Computed values

Crystal, Space group, System, Theory, Remark, Result, experiment
Ge4Ir4O5, P-1, -, r²SCAN, -, crystal density 8.73 g cm⁻³; signed distance to the hull of all other phases (positive above) 291 meV/atom; atomisation energy per atom 5.31 eV atom⁻¹; DOS at the Fermi level 0.34 per eV per atom, -
LiZn₃In₅Te₂Se₉, C2, neutral vacant tellurium site, r2SCAN+rVV10, -, ΔM_tot per vacancy 0.00 Bohr magnetons, -
(110) MnAl₇Nb₇WO₃₂ surface, Pm, -, r²SCAN, perhaps lowered by a distortion, surface energy 1.2 J/m^2, -
LaIn₂GaN₄, I4̄2m, -, r²SCAN, -, magnetic moment per atom 0.0 Bohr magnetons per atom, -
Ti₄Au₄N₃, P4/mmm, -, r²SCAN, -, volume 14 Å^3/atom, -
IrSiTe, P2₁/c, -, r2SCAN+rVV10, -, volume 19 Å^3/atom, -
La2W3O12, Pbcn, -, HSE, -, calculated Eg^dir 6.31 eV; crystal density 4.15 g cm⁻³; signed distance to the hull of all other phases (positive above) -29 meV/atom, La2W3O12 (C2/c): density = 6570 kg/m³
Mg₂₁O₂₀, Pmmm, -, r²SCAN, -, crystal density 3.04 g cm⁻³; atomisation energy per atom 5.04 eV atom⁻¹; DOS at the Fermi level 0.052 per eV per atom, -